| compound | system | functional | remark | charge state stable throughout the band gap of amorphous InGa3Zn2O8 [e] |
|---|---|---|---|---|
| vacant O site near the boundary between non-crystalline Al2O3 and non-crystalline InGa3Zn2O8 | a-InGa3Zn2O8 side, 1.6 Å from interface 2, local coordination 1 Ga + 2 Zn | HISS | one site in one model; shallow levels aren't counted; includes a wider rearrangement of the stack; a lower structure may be missing | 2 |
| complex of one oxygen vacancy and 2 hydrogen atoms near the a-HfO2/a-InGa3Zn2O8 interface | 2.0 Å into the a-HfO2 from interface 1 | DFT-r2SCAN | one site in one model; shallow levels aren't counted; the passivant doesn't stay bonded at the defect; includes a wider rearrangement of the stack | 4 |